When fluorine at the oxygen position in CdI2-type NiO2 (reservoirs: phases into which the host would decompose) is calculated with r2SCAN+rVV10 with HSE06 band edges (remark: further charges may be stable), the formation energy with Fermi level in mid gap is 0.90 eV. We ran r2SCAN with HSE06 band edges on the lanthanum vacancy in high-temperature LaBO3 (remark: further charges may be stable) and found that its transition level above valence band (+1/-1) is 0.84 eV, its transition level below conduction band (+1/-1) is 5.41 eV, its transition level above valence band (-2/-3) is 1.91 eV and its transition level below conduction band (-2/-3) is 4.35 eV. We ran r2SCAN+rVV10 on CaMgAsCl (space group R-3m) and found that its exfoliation energy is 14.5 meV/Å², its exfoliation energy is 29 meV/atom, its layer ionisation energy is 5.48 eV and its layer electron affinity is 3.09 eV. When manganese at the gallium position in SrGa2O4 (space group P21/c) (Wyckoff 4e, x = 0.22, y = 0.56, z = 0.37) is calculated with r2SCAN with HSE06 band edges (remark: further charges may be stable), the emission width at 300 K (hole capture at charge 0) is 0.73 eV. We ran r2SCAN+U on the (10-1) surface of Mn2VSbO6 (space group P21/c) (ending in half a plane of O over half a plane of O and O) and found that its filled surface states above valence top is 0.22 eV, its empty surface states below conduction bottom is 0.11 eV and its tensile surface stress averaged over directions is -0.5 N/m. We ran DFT (r2SCAN) on Heusler Co2NbSn and found that its magnetisation is 0.60 T and its spin polarisation at Fermi level is 93 %. When it is measured, the saturation moment per atom is 0.13 μB (L2_1). We ran r2SCAN+rVV10 with HSE06 band edges on Zn on Ba's site in Ba2ZnSb2 (space group Ibam) and found that its transition level above valence band (0/-2) is 0.39 eV and its transition level below conduction band (0/-2) is 0.41 eV. We ran DFT (r2SCAN) on La4Cu6MnS10(1-13) surface (space group P-1) (outermost layer 2 S, subsurface La, from the bulk band edges) and found that its electron affinity is 2.79 eV. When hydrogen at an interstitial site in low quartz (SiO2) is calculated with DFT (r2SCAN), the transition level above valence band (+1/-1) is 4.20 eV. We ran r2SCAN+rVV10 with HSE06 band edges on Te vacancy in TeSe (space group P1) (site 1a at 0 0 0, in the growth that favours it most) (remark: further charges may be stable) and found that its formation energy with Fermi level in mid gap is 0.76 eV. When yttrium at the cadmium position in CdS (space group P63mc) (site at 0 0 0, multiplicity 2, Wyckoff letter a) is calculated with r2SCAN+rVV10 with HSE06 band edges, the transition level above valence band (+1/0) is 2.15 eV and the transition level below conduction band (+1/0) is 0.03 eV. When a germanium antisite on the magnesium site in Mg6GeO8 (space group Fm-3m) is calculated with DD-RSH-CAM (remark: further charges may be stable), the transition level above valence band (+2/0) is 5.65 eV and the transition level below conduction band (+2/0) is 2.63 eV.